Calculated properties

Within PBEsol on HSE06 bands + spin-orbit coupling, SiP [P-3m1] is found to have an electron mobility at 300 K (mean over directions) of 195.5 cm²/(V s), an electron mobility at 300 K (in the basal plane) of 175.7 cm²/(V s), an electron mobility at 300 K (along c) of 234.9 cm²/(V s), an electron mobility at 300 K (in the strained plane, on average) of 175.7 cm²/(V s), an electron mobility at 300 K (normal to the strained plane) of 234.9 cm²/(V s) and a hole mobility at 300 K (mean over directions) of 253.9 cm²/(V s).

Within PBEsol on HSE06 bands + spin-orbit coupling, GaAl3N2P2 [Pm] is found to have an electron mobility at 300 K (mean over directions) of 894.9 cm²/(V s), an electron mobility at 300 K (along the stress) of 869.2 cm²/(V s), an electron mobility at 300 K (across the stress, on average) of 907.8 cm²/(V s), a hole mobility at 300 K (mean over directions) of 123.0 cm²/(V s), a hole mobility at 300 K (along the stress) of 9.930 cm²/(V s) and a hole mobility at 300 K (across the stress, on average) of 179.6 cm²/(V s).

Within PBEsol on HSE06 bands + spin-orbit coupling, CdGeN2 [I-42d] (+0.8% biaxial strain in the (001) plane) is found to have an electron mobility at 300 K (mean over directions) of 834.6 cm²/(V s), an electron mobility at 300 K (in the strained plane, on average) of 860.3 cm²/(V s) and an electron mobility at 300 K (normal to the strained plane) of 783.1 cm²/(V s).

ordered Mg0.5Zn0.5O [P-4m2] (-3% biaxial strain parallel to (001)) was studied in PBEsol on HSE06 bands + spin-orbit coupling, where its electron mobility at 300 K (mean over directions) equals 185.9 cm²/(V s), its electron mobility at 300 K (in the strained plane, on average) equals 187.1 cm²/(V s) and its electron mobility at 300 K (normal to the strained plane) equals 183.5 cm²/(V s).

hexagonal ZnS (+2% biaxial strain parallel to (10-10)) was studied in PBEsol on HSE06 bands + spin-orbit coupling, where its electron mobility at 300 K (mean over directions) equals 405.6 cm²/(V s), its electron mobility at 300 K (in the strained plane, on average) equals 418.5 cm²/(V s), its electron mobility at 300 K (normal to the strained plane) equals 379.7 cm²/(V s), its hole mobility at 300 K (mean over directions) equals 49.36 cm²/(V s), its hole mobility at 300 K (in the strained plane, on average) equals 27.51 cm²/(V s) and its hole mobility at 300 K (normal to the strained plane) equals 93.04 cm²/(V s). Measurements on unstrained ZnS (zincblende, F-43m) find an electron mobility of 0.014 m²/(V s) (293 K). Measurements on unstrained ZnS (β, zincblende, F-43m) find a hole mobility of 10 cm²/(V s).

wurtzite ZnTe was studied in PBEsol on HSE06 bands + spin-orbit coupling, where its electron mobility at 300 K (mean over directions) equals 1200 cm²/(V s), its electron mobility at 300 K (in the basal plane) equals 1121 cm²/(V s), its electron mobility at 300 K (along c) equals 1356 cm²/(V s), its hole mobility at 300 K (mean over directions) equals 149.6 cm²/(V s), its hole mobility at 300 K (in the basal plane) equals 178.5 cm²/(V s) and its hole mobility at 300 K (along c) equals 91.55 cm²/(V s). In the lab, ZnTe (phase not stated) shows an electron mobility of 340 cm²/(V s) (single crystal, n-type, strongly illuminated). In the lab, ZnTe (zinc blende, F-43m) shows a hole mobility of 100 cm²/(V s) (approximate). In the lab, ZnTe (zincblende, F-43m) shows an electron mobility of 330 cm²/(V s) and an electron mobility of 340 cm²/(V s) (300 K, intrinsic).

Within PBEsol on HSE06 bands + spin-orbit coupling, SrP [P-6m2] is found to have an electron mobility at 300 K (mean over directions) of 105.4 cm²/(V s), an electron mobility at 300 K (in the basal plane) of 50.70 cm²/(V s), an electron mobility at 300 K (along c) of 214.8 cm²/(V s), a hole mobility at 300 K (mean over directions) of 41.97 cm²/(V s), a hole mobility at 300 K (in the basal plane) of 34.45 cm²/(V s) and a hole mobility at 300 K (along c) of 57.02 cm²/(V s).

Within PBEsol on HSE06 bands + spin-orbit coupling, InKO2 [P-3m1] is found to have an electron mobility at 300 K (mean over directions) of 133.0 cm²/(V s), an electron mobility at 300 K (in the basal plane) of 144.4 cm²/(V s) and an electron mobility at 300 K (along c) of 110.2 cm²/(V s).

GaBNAs [P-6m2] (+0.5% biaxial strain parallel to (0001)) was studied in PBEsol on HSE06 bands + spin-orbit coupling, where its electron mobility at 300 K (mean over directions) equals 1579 cm²/(V s), its electron mobility at 300 K (in the strained plane, on average) equals 2244 cm²/(V s), its electron mobility at 300 K (normal to the strained plane) equals 249.8 cm²/(V s), its hole mobility at 300 K (mean over directions) equals 743.6 cm²/(V s), its hole mobility at 300 K (in the strained plane, on average) equals 1063 cm²/(V s) and its hole mobility at 300 K (normal to the strained plane) equals 104.1 cm²/(V s).

Cd2SeTe [R3m] was studied in PBEsol on HSE06 bands + spin-orbit coupling, where its electron mobility at 300 K (mean over directions) equals 919.8 cm²/(V s), its electron mobility at 300 K (in the basal plane) equals 905.1 cm²/(V s), its electron mobility at 300 K (along c) equals 949.0 cm²/(V s), its electron mobility at 300 K (along the stress) equals 949.0 cm²/(V s), its electron mobility at 300 K (across the stress, on average) equals 905.1 cm²/(V s) and its hole mobility at 300 K (mean over directions) equals 116.0 cm²/(V s).

Within PBEsol on HSE06 bands + spin-orbit coupling, LiScAuTl [F-43m] is found to have an electron mobility at 300 K (mean over directions) of 121.3 cm²/(V s) and a hole mobility at 300 K (mean over directions) of 233.8 cm²/(V s).

Within PBEsol on HSE06 bands + spin-orbit coupling, SrCaS2 [R-3m] is found to have an electron mobility at 300 K (mean over directions) of 62.22 cm²/(V s), an electron mobility at 300 K (in the basal plane) of 62.17 cm²/(V s) and an electron mobility at 300 K (along c) of 62.32 cm²/(V s).

ordered In0.5Al0.5Sb [P-4m2] (-1% biaxial strain parallel to (001)) was studied in PBEsol on HSE06 bands + spin-orbit coupling, where its electron mobility at 300 K (mean over directions) equals 4460 cm²/(V s), its electron mobility at 300 K (in the strained plane, on average) equals 4395 cm²/(V s), its electron mobility at 300 K (normal to the strained plane) equals 4589 cm²/(V s), its hole mobility at 300 K (mean over directions) equals 966.2 cm²/(V s), its hole mobility at 300 K (in the strained plane, on average) equals 1098 cm²/(V s) and its hole mobility at 300 K (normal to the strained plane) equals 702.1 cm²/(V s). As measured, unstrained In0.5Al0.5Sb (alloy, F-43m) has a hole mobility of 80 cm²/(V s) (298 K).

Within PBEsol on HSE06 bands + spin-orbit coupling, Be2SSe [P-4m2] (remark: doubtful) is found to have an electron mobility at 300 K (mean over directions) of 611.9 cm²/(V s), an electron mobility at 300 K (in the basal plane) of 524.1 cm²/(V s), an electron mobility at 300 K (along c) of 787.6 cm²/(V s), an electron mobility at 300 K (along the stress) of 524.1 cm²/(V s), an electron mobility at 300 K (across the stress, on average) of 655.9 cm²/(V s) and a hole mobility at 300 K (mean over directions) of 228.0 cm²/(V s).

Within PBEsol on HSE06 bands + spin-orbit coupling, 3R-MoSe2 (uniaxially strained by +0.75% along [11-20]) is found to have an electron mobility at 300 K (mean over directions) of 122.1 cm²/(V s), an electron mobility at 300 K (along the stress) of 116.4 cm²/(V s), an electron mobility at 300 K (across the stress, on average) of 125.0 cm²/(V s), a hole mobility at 300 K (mean over directions) of 193.6 cm²/(V s) and a hole mobility at 300 K (along the stress) of 243.6 cm²/(V s). Experiment gives MoSe2 (P63/mmc) an electron mobility of 15 cm²/(V s) (298 K, n-type).

ordered In0.5Al0.5As0.5Sb0.5 [Pmm2] (at 2 GPa) was studied in PBEsol on HSE06 bands + spin-orbit coupling, where its electron mobility at 300 K (mean over directions) equals 2197 cm²/(V s) and its hole mobility at 300 K (mean over directions) equals 704.5 cm²/(V s).